crystal & space group & system & theory & result \\
\hline
Ga3AlN4 & P3m1 & +1.6% uniaxial strain along [0001] & PET-MAD-S 1.6 (machine-learned potential) & strain energy per atom 3.138 meV per atom; uniaxial stress σ (positive in tension) 5.570 GPa \\
Ti3GaC & Pm-3m & +1.5% biaxial strain in the (001) plane & PET-OMat-S (machine-learned potential) & strain energy per atom 6.310 meV per atom; mean in-plane stress σ$_{∥}$ (positive = tensile) 4.597 GPa \\